Computed values

crystal, symmetry, system, theory, "calculated direct gap E_g,dir [eV]"
Tl2ZnF4(001) slab, I4/mmm, t_film = 13.8 Å, DFT-HSE06, 5.093
RbTlS(11-20) slab, P3m1, t_film = 8.6 Å, HISS, 2.553